Simulation summary

Calculations on the Hg(Zn) defect (site 5 of 6) in Zn₆STe₅ (Pm) (1 out of 12) with DFT (PBEsol) yield an energy of substitution of 0.7 eV.